| compound | case | method | remark | net per-cycle Rh growth at 300 °C [atoms/nm²] |
|---|---|---|---|---|
| thermal atomic layer deposition of rhodium on Rh(111) with Rh(EtCp)(chd) as the precursor and N2O as the co-reactant | doses: 10 Pa for 2 s then 100 Pa for 10 s, with 5 s purges, chd: 1,3-cyclohexadiene | a mean-field microkinetic model on r2SCAN+rVV10//rev-vdW-DF2 (worse than guessing on published processes) | this model missed its lab check; the model has no sink for the precursor's carbon, so any that stays limits growth; the slab's lower magnetic state isn't used; self-limited growth, with solid C favoured | 2.4 |